Crystal & Symmetry & Method & Bulk modulus [GPa] \\
\hline
Ca16Mg7TiBi16 & P1 & r²SCAN+rVV10 & 33 \\